DFT results

Calculations on the (101) surface of YCo2B2C (space group I4/mmm) (no spin) with DFT (PBEsol) yield an E_vac − E_F of 2.97 eV.
With Boltzmann equation in r2SCAN+rVV10, with Si's mass set to 118.7, we obtain for Ag2CdSiTe4 (space group I-42m) (temperature: 300, mass of: Si, mass: 118.7) an off-diagonal share of the phonon thermal conductivity at 300 K from r2SCAN Boltzmann transport with one atomic species assigned a different mass of 12.37 %, a four-phonon contribution to the total scattering rate of heat-carrying phonons at 300 K with one element's mass modified (BTE, r2SCAN) of 29.5 %, a phonon mean free path at 50% cumulative lattice thermal conductivity at 300 K (BTE, r2SCAN, one element's mass changed) of 15.4 nm, a r2SCAN phonon thermal conductivity in the a direction at 300 K from Boltzmann transport theory with one element's mass artificially altered of 0.89 W/mK, a b-axis lattice thermal conductivity at 300 K (BTE, r2SCAN) with the atomic mass of one element changed of 0.89 W/mK and a κ_ph ∥ c (300 K, phonon BTE, DFT-r2SCAN, modified mass for one element) of 0.71 W/mK.
Calculations on GdIrGa5 (space group P4/mmm) with r2SCAN, with independent particles yield a film extinction coefficient at 193 nm of 2.10, a Re(ñ) of the film at 193 nm of 1.37 and a layer thickness d (OD = 3, λ = 193 nm) of 52 nm.
Calculations on scandium carbodiimide (space group R-3c) (temperature: 300, mass of: Sc, mass: 114.8) with Boltzmann equation in r2SCAN, with Sc's mass set to 114.8 yield an off-diagonal share of the phonon thermal conductivity at 300 K from r2SCAN Boltzmann transport with one atomic species assigned a different mass of 8.23 %, a four-phonon contribution to the total scattering rate of heat-carrying phonons at 300 K with one element's mass modified (BTE, r2SCAN) of 34.2 %, a phonon mean free path at 50% cumulative lattice thermal conductivity at 300 K (BTE, r2SCAN, one element's mass changed) of 19.2 nm, a r2SCAN phonon thermal conductivity in the a direction at 300 K from Boltzmann transport theory with one element's mass artificially altered of 3.69 W/mK, a b-axis lattice thermal conductivity at 300 K (BTE, r2SCAN) with the atomic mass of one element changed of 3.69 W/mK and a κ_ph ∥ c (300 K, phonon BTE, DFT-r2SCAN, modified mass for one element) of 5.99 W/mK.